crystal	space group	case	method	remark	calculated ε(lowest unoccupied) − ε(highest occupied) [eV]
Sc3AlN4	I4/mmm	neutral N interstitial, 32-atom cell	GGA-PBEsol	doubtful: a missing or small moment may come from starting with too little spin, or none	0.000